DFT results

## GeH$_{4}$ adsorbed on bare bixbyite-structured Y$_{2}$O$_{3}$(111), molecularly adsorbed at 0.52 per nm²
r2SCAN+rVV10 results
d$_{min}$(H_ads-Y_surf): 2.66 Å
largest change in Ge–H bond distance upon adsorption: 0.011 Å